Calculated properties

Q: What does r2SCAN molecular dynamics give for one impact of a neutral 50 eV Ar atom on clean (110) surface of molybdenum (arriving at 90° to the surface plane, directed at a point 0.1 Å from the highest molybdenum atom, line of approach 0.10 Å from top Mo and 1.47 Å from Mo 2.1 Å down from the top, target at 0 K, depths beneath the host's outermost atom, negative toward the vacuum) (remark: one trajectory, not a mean)?
A: The projectile kinetic energy at 0.8 fs is 50.03 eV, the projectile kinetic energy at 5 fs is 50.03 eV, the projectile kinetic energy at 9.2 fs is 49.92 eV, the projectile kinetic energy at 13.4 fs is 48.78 eV, the projectile kinetic energy at 17.8 fs is 35.55 eV and the projectile kinetic energy at 21.9 fs is 1.93 eV.

Q: What does r2SCAN molecular dynamics give for one impact of a neutral 25 eV He atom on clean (100) surface of tungsten (incidence along the surface normal, impact parameters of 1.18 Å and 1.79 Å with respect to two first-layer W atoms, surface temperature 0 K, depth counted downward from the top host atom) (remark: one trajectory, not a mean)?
A: The projectile kinetic energy at 12.5 fs is 14.93 eV, the projectile kinetic energy at 15.3 fs is 11.60 eV, the projectile kinetic energy at 30.4 fs is 3.37 eV, the projectile kinetic energy at 46.3 fs is 10.67 eV, the projectile kinetic energy at 87.4 fs is 2.96 eV and the projectile kinetic energy at 140.3 fs is 2.86 eV.

Q: What does r2SCAN molecular dynamics give for one impact of a neutral 25 eV Ar atom on fluorinated monoclinic HfO2(-111), with 18.3 F per nm², after adding 3.1 HF per nm² (normal incidence, b = 1.60 Å and 0.76 Å to F atoms at 2.5 Å and 3.6 Å below the top respectively, T$_{s}$ = 0 K, depth counted from the highest atom of the host, positive below) (remark: the total energy wasn't well conserved; one trajectory, not a mean)?
A: The projectile kinetic energy at 364.4 fs is 2.09 eV.

Task: estimate the r2SCAN molecular dynamics result for one impact of a neutral 25 eV Ar atom on α-quartz SiO$_{2}$(0001) bearing 9.7 nm⁻² geminal silanols, OH-to-Cl exchanged at 6.3 nm⁻² (incident normal to the surface, aimed at a point 0.1 Å from the highest Si atom, on a line 1.97 Å from Cl 2.7 Å above the top and 1.32 Å from H 1.7 Å above the top, slab at 0 K, depths below the host's highest atom, with negative values above it) (remark: the total energy wasn't well conserved; one trajectory, not a mean).
Answer: projectile kinetic energy at 1.2 fs 25.01 eV, projectile kinetic energy at 7.1 fs 24.92 eV, projectile kinetic energy at 13 fs 24.47 eV, projectile kinetic energy at 19 fs 23.18 eV, projectile kinetic energy at 25.1 fs 21.69 eV and projectile kinetic energy at 31.4 fs 21.54 eV

Task: estimate the r2SCAN molecular dynamics result for one impact of a neutral 5 eV F atom on Si(100)-(2×1), with one Br on each dimer atom (incident along the normal, on a line that passes 0.93 Å from Br 2.1 Å above the top and 0.70 Å from Si at the top, slab at 0 K, depths below the host's highest atom, negative above it) (remark: one trajectory, not a mean).
Answer: projectile kinetic energy at 1.2 fs 5.46 eV, projectile kinetic energy at 9.6 fs 5.56 eV, projectile kinetic energy at 18 fs 5.72 eV, projectile kinetic energy at 26.4 fs 4.34 eV, projectile kinetic energy at 30.9 fs 2.34 eV and projectile kinetic energy at 38.3 fs 3.08 eV

Q: What does r2SCAN molecular dynamics give for one impact of a neutral 25 eV Ar atom on bare (0001) surface of α-Al$_{2}$O$_{3}$ (incident along the normal, aimed at a point 0.1 Å from the highest Al atom, on a line that passes 0.10 Å from Al at the top and 1.61 Å from O 0.1 Å below the top, slab at 0 K, depths below the host's highest atom, negative above it) (remark: one trajectory, not a mean)?
A: The projectile kinetic energy at 1.2 fs is 25.03 eV, the projectile kinetic energy at 7.1 fs is 25.08 eV, the projectile kinetic energy at 13 fs is 25.08 eV, the projectile kinetic energy at 18.9 fs is 23.49 eV, the projectile kinetic energy at 26.3 fs is 5.39 eV and the projectile kinetic energy at 65.4 fs is 1.27 eV.

Q: What does r2SCAN molecular dynamics give for one impact of a neutral 80 eV Ar atom on (0001) face of graphite (impact along the surface normal, target point offset 0.1 Å from the center of the largest top-layer opening, initial lateral distances 1.32 and 1.36 Å to top C atoms, substrate temperature 0 K, depths referenced to the highest host atom, positive inward) (remark: one trajectory, not a mean)?
A: The projectile kinetic energy at 0.7 fs is 80.01 eV, the projectile kinetic energy at 4 fs is 79.53 eV, the projectile kinetic energy at 7.3 fs is 76.04 eV, the projectile kinetic energy at 10.8 fs is 62.14 eV, the projectile kinetic energy at 13.1 fs is 47.82 eV and the projectile kinetic energy at 14.9 fs is 38.56 eV.

Q: What does r2SCAN molecular dynamics give for one impact of a neutral 50 eV Ar atom on bare (100)-oriented TiN surface (θ = 0°, impact parameters 1.08 Å to the topmost N and 1.12 Å to Ti 0.2 Å below the top, T = 0 K, depth z positive into the slab from the highest host atom, z < 0 above it) (remark: one trajectory, not a mean)?
A: The projectile kinetic energy at 31.8 fs is 8.36 eV, the projectile kinetic energy at 97.5 fs is 2.69 eV, the projectile kinetic energy at 138 fs is 6.63 eV, the projectile kinetic energy at 160.3 fs is 7.10 eV and the projectile kinetic energy at 194.3 fs is 7.14 eV.